DFT results

The (100) surface of Sn2OF5 [C2/m] (ending in F over F and F, from the bulk band edges) was studied in HSE06 hybrid DFT, where its electron affinity equals 5.76 eV.